Simulation summary

compound	symmetry	system	theory	remark	result
In₄AlN₅	Cm	(010) slab, thickness t = 6.9 Å	TM	doubtful: it includes the strain energy of another functional's geometry	surface energy 1.63 J/m2
Ba₈Rh₃Ag	R3̄m	neutral silver-on-rhodium antisite, supercell of 24 atoms	r2SCAN meta-GGA	-	mean outward shift of the defect site's first shell of neighbours 0.201 Å; largest shift of a host atom 0.224 Å